First-principles data

Q: What does r2SCAN+rVV10 give for a W atom (bonded to 6 C) of intact adsorbed W(CO)6 on hydroxylated monoclinic HfO2(-111), with 2.3 terminal OH and 2.3 bridging OH per nm² (coverage 0.76 per nm²) (remark: a bond of the surface opens)?
A: The shortest bond length W-C is 1.99 Å, the longest bond length W-C is 2.21 Å and the height above the adsorbate-free surface's top heavy atom is 2.1 Å.

Q: What does PBEsol with spin-orbit coupling give for a CuInP2S6-type monolayer of CuInP2Se6 in its polar form (the polar form is taken with its dipole pointing up, doped by two symmetric gates, carriers at 300 K, atoms held fixed, steps are vacuum above minus below, each extrapolated to the plane midway between the outermost atoms) (remark: not checked against measurements)?
A: The electrostatic potential step with 10×10¹³ holes per cm² is 347.8 mV, the electrostatic potential step with 3×10¹³ holes per cm² is 340.2 mV, the electrostatic potential step with 1×10¹³ holes per cm² is 325.1 mV, the electrostatic potential step with no carriers is 314.5 mV, the electrostatic potential step with 1×10¹³ electrons per cm² is 311.8 mV and the electrostatic potential step with 3×10¹³ electrons per cm² is 308.0 mV.

Task: estimate the r2SCAN+rVV10 result for monoclinic P21/c HfO2 with 18.8% cation-site Fe doping and 4.69% of O sites vacant for charge compensation (stress-free, Hf26Fe6O61 SQS supercell, one configuration) (remark: not checked against measurements; an electronic state is unsure).
Answer: mean optical permittivity 4.82

Q: What does r2SCAN+rVV10 give for an F atom (in F5W; bonded to W; one of 5 alike) of reacted WF6 (split into CH3F5W (with CH3 from the slab, with no bond to the surface) and F (on Si)) on (101)-oriented α-cristobalite SiO2 with 4.9 × 10¹⁴ surface Si-CH3 groups/cm² (surface coverage 0.61 nm⁻²) (remark: other products may be lower)?
A: The bond length F-W is 1.86 Å and the height above the adsorbate-free surface's top heavy atom is 2.3 Å.

Task: estimate the scalar-relativistic r2SCAN result for the V–Pb pair (neutral atoms, isolated) (lowest state found, a positive value means Pb is the positive end of the dipole).
Answer: dipole moment (2.2 Å apart) -2.73 D and dipole moment (2.4 Å apart) -2.16 D

Q: What does hybrid DFT (HSE06) give for Ni replacing Si in 4H-SiC in No. 186 (4H polytype, charge 0, spin 1, on the hexagonal site of Si, about Cs symmetry, nucleus: Si with 4 C at 1.87 to 1.89 Å, 3.11 Å from the atom with the most spin, mean of 2 alike) (remark: the isotropic part lacks core polarization)?
A: The isotropic ²⁹Si hyperfine coupling a is -7.93 MHz and the axial ²⁹Si hyperfine coupling b (A∥ = a + 2b) is -0.77 MHz.

Q: What does optB88-vdW//rev-vdW-DF2 give for the reaction RuCl2(CO)3* + Si(CH3)3* → RuCl(CO)3* + SiCl(CH3)3* on Ru(0001) (remark: the same calculation in rev-vdW-DF2 missed its lab check; an earlier saddle may be higher)?
A: The activation barrier from the separately adsorbed reactants is 1.40 eV.

Task: estimate the transition-state theory on rev-vdW-DF2//r2SCAN+rVV10 result for tetrakis(dimethylamido)hafnium adsorbed on a full inhibitor layer of diethyl sulfide (bound by Et2S → C4H9S* + ½ H2; 2.7 per nm²), less one molecule per cell, on clean (111) surface of copper (surface cell area 1.48 nm², p = 10 Pa) (remark: not checked against measurements; with estimated vibrations).
Answer: log10 of the equilibrium fractional coverage by the intact molecule, ignoring reactions (250 °C) -7.9